DFT results

Compound & System & Functional & Remark & Result \\
\hline
gaseous MoO2(OH)2 & name: dihydroxodioxomolybdenum & ωB97M-V without VV10//ωB97X-D3(BJ) & - & dipole moment 2.39 D \\
gaseous GaMe2(OPh) & name: dimethyl(phenoxo)gallium & ωB97M-V without VV10//ωB97X-D3(BJ) & - & dipole moment 2.40 D \\
isolated Rb⁰–Tl⁰ atom pair & lowest-energy state found, μ > 0 for Tl(δ+) polarity & scalar-relativistic r2SCAN & - & dipole moment (1.4 Å apart) -6.53 D; dipole moment (1.5 Å apart) -6.85 D; dipole moment (1.6 Å apart) -7.08 D; dipole moment (1.8 Å apart) -7.29 D; dipole moment (2 Å apart) -7.36 D; dipole moment (2.2 Å apart) -7.46 D \\
isolated Cr⁰–Rb⁰ atom pair & lowest-energy state found, μ > 0 for Rb(δ+) polarity & scalar-relativistic r2SCAN & - & dipole moment (2 Å apart) 5.45 D; dipole moment (2.2 Å apart) 5.17 D; dipole moment (2.4 Å apart) 5.04 D; dipole moment (2.6 Å apart) 5.05 D; dipole moment (2.8 Å apart) 5.03 D \\
gaseous TiHCl3 & name: trichlorohydridotitanium & ωB97M-V without VV10//ωB97X-D3(BJ) & - & dipole moment 0.06 D \\
gaseous Zn(bipy)(acac)2 & from the crystal with space group P212121, 4 formula units per primitive cell & rev-vdW-DF2 & - & dipole moment 6.10 D; mean Zn-O bond length 2.074 Å; mean Zn-N bond length 2.179 Å \\
gaseous Ag(hfac)(CO) & hfac: hexafluoroacetylacetonato & PBE0-D3(BJ) & - & dipole moment 4.53 D; HOMO energy -7.48 eV; calculated HOMO-LUMO gap 4.98 eV; zero-point energy 194.3 kJ/mol; standard entropy at 298 K 542 J/(mol K); harmonic wavenumber of the strongest infrared band 2241 cm-1 \\
gaseous Hacac & Hacac: acetylacetone (enol) & PBE0-D3(BJ) & - & dipole moment 3.17 D; HOMO energy -7.04 eV; calculated HOMO-LUMO gap 5.80 eV; zero-point energy 322.8 kJ/mol; standard entropy at 298 K 366 J/(mol K) \\
gaseous NiCl2(cod) & cod: 1,5-cyclooctadiene & PBE0-D3(BJ) & a ground state's spin is unsure & dipole moment 7.26 D; HOMO energy -7.32 eV; calculated HOMO-LUMO gap 4.44 eV; zero-point energy 488.7 kJ/mol; standard entropy at 298 K 463 J/(mol K); harmonic wavenumber of the strongest infrared band 387 cm-1 \\
isolated Na⁰–Tc⁰ atom pair & lowest-energy state found, μ > 0 for Tc(δ+) polarity & scalar-relativistic r2SCAN & - & dipole moment (0.5 Å apart) 0.83 D; dipole moment (0.6 Å apart) 1.69 D; dipole moment (0.7 Å apart) 1.29 D; dipole moment (0.8 Å apart) -0.44 D; dipole moment (0.9 Å apart) -1.60 D; dipole moment (1 Å apart) -1.70 D \\
gaseous Mn(C14H23)2 (C14H23 has SMILES CC(C)c1cc(C(C)C)c(C(C)C)[cH-]1) & from the crystal with space group P-1, 1 formula unit per primitive cell & rev-vdW-DF2 & - & dipole moment 0.12 D; mean Mn-C bond length 2.118 Å \\
gaseous TeFCl & - & PBE0-D3(BJ) & - & dipole moment 2.22 D; HOMO energy -6.67 eV; calculated HOMO-LUMO gap 3.94 eV; zero-point energy 7.1 kJ/mol; standard entropy at 298 K 298 J/(mol K); harmonic wavenumber of the strongest infrared band 631 cm-1 \\
gaseous AlMe2(NHiPr) & - & PBE0-D3(BJ) & - & dipole moment 0.38 D; HOMO energy -6.57 eV; calculated HOMO-LUMO gap 6.17 eV; zero-point energy 476.9 kJ/mol; standard entropy at 298 K 439 J/(mol K); harmonic wavenumber of the strongest infrared band 780 cm-1 \\
gaseous GeH2(CF3) & name: dihydrido(trifluoromethyl)germanium & ωB97M-V without VV10//ωB97X-D3(BJ) & - & dipole moment 2.25 D \\
gaseous W(OiPr)6 & - & PBE0-D3(BJ) & - & dipole moment 1.41 D; HOMO energy -7.34 eV; calculated HOMO-LUMO gap 6.05 eV; zero-point energy 1550.6 kJ/mol; standard entropy at 298 K 863 J/(mol K); harmonic wavenumber of the strongest infrared band 1021 cm-1 \\
isolated Cr⁰–Mo⁰ atom pair & lowest-energy state found, μ > 0 for Mo(δ+) polarity & scalar-relativistic r2SCAN & - & dipole moment (2 Å apart) -0.14 D \\